DFT results

r2SCAN run on a-InGaZnO₄ cooled at a rate of 3 × 10¹² K/s, Zn atom (bonded to 4 O; 3.69 Å from the defect) at an O vacancy (charge +2; the missing O was bonded to 2 In, 1 Ga and 1 Zn; nearest metals In at 2.4 Å, In at 2.5 Å, Zn at 2.5 Å, Ga at 2.9 Å and Ga at 3.4 Å) (remark: not checked against measurements; a learned potential made the glass; without the cell's charged background, about 0.2 eV higher per unit of positive charge; with the core hole its sign may differ) finished: initial-state chemical shift of the Zn 1s binding energy from its mean in the defect-free film = 0.25 eV, Zn 1s binding energy shift in the initial-state approximation, relative to the same atom without the defect = 0.35 eV